Calculated properties

r2SCAN+rVV10 run on antipolar o-ZrO2 (Pbca) doped with 12.5 cat.% Ta and with N on 6.25% of the anion sites, unstressed, disorder represented by a single Zr28Ta4O60N4 quasirandom cell (remark: not checked against measurements) finished: ΔE relative to the polar Pca2_1 phase = -7.3 meV per formula unit
DFT-LDA run on Hf0.5Zr0.5O2, tetragonal, S.G. P42/nmc, cation sites 12.5% Sc and 12.5% Ta, unstressed, disorder represented by a single Hf12Zr12Sc4Ta4O64 quasirandom cell (remark: the same calculation in r2SCAN+rVV10 missed its lab check) finished: ΔE relative to the polar Pca2_1 phase = 45.6 meV per formula unit